Computed values

1. Rb$_{6}$MgTl$_{6}$Sn$_{6}$ intermetallic (#148), (2$\bar{1}$$\bar{1}$3) face: r²SCAN surface energy 0.29 J/m2
2. Ta$_{5}$W$_{4}$B$_{2}$ (tantalum tungsten boride) (#127), (102) face: r²SCAN surface energy 3.09 J/m2
3. rhombohedral BiAlO$_{3}$ (#161), (0001) face: r²SCAN surface energy 1.14 J/m2
4. BeCl$_{2}$ (beryllium chloride) (#205), (210) face: r²SCAN surface energy 0.25 J/m2
5. Zr$_{2}$MoN$_{2}$ (zirconium molybdenum nitride) (#139), (001) face: GGA-PBEsol surface energy 1.54 J/m2
6. Li3SnGe2 (Cmcm), (112) surface: r²SCAN+rVV10 (remark: perhaps lowered by a distortion) surface energy 0.58 J/m2
7. Pd$_{5}$Cu$_{2}$In$_{2}$ intermetallic (#123), (301) face: r²SCAN surface energy 1.24 J/m2
8. YAuO$_{2}$ (yttrium gold oxide) (#166), (01$\bar{1}$2) face: r²SCAN surface energy 0.75 J/m2
9. Sn$_{3}$AsTe$_{2}$ (#164), (01$\bar{1}$3) face: GGA-PBEsol surface energy 0.34 J/m2
10. Ni6SiO8 (Fm-3m), (100) surface: r²SCAN+U surface energy 1.10 J/m2
11. CdZnTe$_{2}$ (cadmium zinc telluride) (#122), (103) face: r²SCAN+rVV10 surface energy 0.54 J/m2
12. LaIr$_{3}$B$_{2}$ (lanthanum iridium boride) (#191), (0001) face: r²SCAN surface energy 1.79 J/m2
13. Cs$_{2}$HgSiTe$_{4}$ (#5), (010) face: r²SCAN+rVV10 surface energy 0.16 J/m2
14. MnGeP$_{2}$ (manganese germanium diphosphide) (#122), (101) face: r²SCAN (remark: may be polar) surface energy 1.18 J/m2
15. Co$_{4}$Sb$_{9}$As$_{3}$ (#146), (10$\bar{1}$1) face, ISPIN = 1: r²SCAN+rVV10 (remark: may be polar) surface energy 1.19 J/m2
16. K$_{2}$TlP$_{7}$ (potassium thallium phosphide) (#9), (111) face: r²SCAN+rVV10 surface energy 0.32 J/m2
17. FeCu intermetallic (#123), (101) face: r²SCAN surface energy 1.94 J/m2
18. Sc$_{7}$Ti$_{2}$TaN$_{10}$ (scandium titanium tantalum nitride) (#2), ($\bar{2}$21) face: r²SCAN surface energy 1.44 J/m2
19. K5O (Pmmn), (032) surface: r²SCAN (remark: perhaps lowered by a distortion) surface energy 0.11 J/m2
20. Zr3Cu2AlN (Fd-3m), (111) surface: GGA-PBEsol surface energy 1.97 J/m2
21. Be$_{4}$AlAsSe$_{4}$ (#36), (110) face: r²SCAN surface energy 0.40 J/m2
22. Zn9Ga4Te11 (Pm), (010) surface: r²SCAN surface energy 0.33 J/m2
23. MgGa$_{2}$SnAs$_{4}$ (magnesium gallium tin arsenide) (#121), (102) face: r²SCAN+rVV10 surface energy 0.79 J/m2
24. LiGaSb$_{2}$ (lithium gallium antimonide) (#29), (111) face: r²SCAN+rVV10 (remark: perhaps lowered by a distortion) surface energy 0.48 J/m2